Simulation summary

ωB97X-D3(BJ) predicts that the reactant complex of the gas-phase reaction Mo(cyclo[CH2CHCHCHCHCHCH])(CO)2 + SiH(OSiH3)3 → MoH(cyclo[CH2CHCHCHCHCHCH])(Si(OSiH3)3)(CO)2 (singlet; second reactant: a molecular model of a hydride; surface modeled: silica) has a molar entropy at 298 K and 1 bar referenced to the isolated reactants of -213.1 J/(mol K), a length of the additional Mo-O bond between the two reactants of 2.31 Å, a Mayer bond index of the additional Mo–O bond joining the two reactants of 0.14 and a sum of Hirshfeld charges on the atoms of the first reactant of -0.04 e.
RPBE//rev-vdW-DF2 gives the reaction 5 Mo((CH3)3CN)2(N(CH3)2)2(g) + 3 SiCl4(g) → Mo5Si3(s) + 10 CH3C(CH2)CH3(g) + 10 CH3NCH2(g) + 4 H2(g) + 5 N2(g) + 12 HCl(g) (remark: this method missed its lab check, putting depositions too far uphill) an E_elec(products) − E_elec(reactants) of 18.23 eV, a reaction Gibbs energy at 200 °C with all gaseous species at partial pressures of 1 bar of -9.12 eV, a reaction Gibbs energy at 300 °C with all gaseous species at partial pressures of 1 bar of -14.03 eV and a reaction Gibbs energy at 400 °C with all gaseous species at partial pressures of 1 bar of -18.96 eV.